DFT results

| Compound | Symmetry | System | Method | Remark | Result |
|---|---|---|---|---|---|
| m-HfO₂ | - | N_O-In_Hf complex, charge -1, spin 1/2, on the O site with 3 Hf at a mean 2.08 Å, about C1 symmetry, nucleus: O with 4 Hf at 2.14 to 2.26 Å, 2.99 Å from the atom with the most spin | HSE | this charge is never the stable one | isotropic ¹⁷O hyperfine coupling a -4.82 MHz; axial ¹⁷O hyperfine coupling b (A∥ = a + 2b) -2.24 MHz; net spin on the atom (in its Voronoi cell) 0.014 electrons; net s spin on the atom (in its PAW sphere) 0.001 electrons; net p spin on the atom (in its PAW sphere) 0.010 electrons |
| alpha-Al₂O₃ | R3̄c, #167 | Zn_Al-Ga_Al complex, charge 0, spin 1/2, about C1 symmetry, nucleus: O with 4 Al at 1.87 to 2.01 Å, 2.52 Å from the atom with the most spin | r2SCAN on HSE06 geometries | HSE06, which gave the structure, may spread the hole too far; in a test radical the isotropic part was over 25% off the all-electron value | isotropic ¹⁷O hyperfine coupling a -17.4 MHz; axial ¹⁷O hyperfine coupling b (A∥ = a + 2b) -18.2 MHz |